DFT results

ordered Sb2Se0.5Te2.5, neutral missing tellurium atom (site 2 of 3) in a sheet, 20-atom cell / AM05 (remark: doubtful) / ionisation energy: 4.54 eV
(110) Ba2PN3 surface in Cmcm, 5.5 Å film / r2SCAN / ionisation energy: 2.46 eV
(010) Ga2AlAsTe3 surface in Cm, 8.2 Å film / r2SCAN / ionisation energy: 5.50 eV
(110) SrH4N2 surface in I41/amd, 9.6 Å film / r2SCAN / ionisation energy: 4.37 eV
(010) GaAlAsSb surface in Pmm2, 10.5 Å film / mTASK / ionisation energy: 4.82 eV
(010) Cu2ZnSiSSe3 surface in Cm, 15.4 Å film / r2SCAN / ionisation energy: 5.46 eV
Ba2GeO4 in I4/mmm, (001) surface, 12.9 Å film / MS-PBEl / ionisation energy: 2.84 eV
(010) Ga2AlBAs4 surface in Cm, 3.8 Å film / r2SCAN / ionisation energy: 5.62 eV